{"compound": "diamond cubic Si", "space_group": "#227", "system": "Mn on a lattice site, charge 0, spin 3/2, about C3v symmetry, nucleus: Si with 4 Si at 2.36 to 2.37 Å, 5.94 Å from the atom with the most spin, mean of 6 alike", "method": "DD-PBE0 on HSE06 geometries", "remark": "may be spin-contaminated; the isotropic part lacks core polarization", "isotropic ²⁹Si hyperfine coupling a [MHz]": 2.03, "axial ²⁹Si hyperfine coupling b (A∥ = a + 2b) [MHz]": 0.81}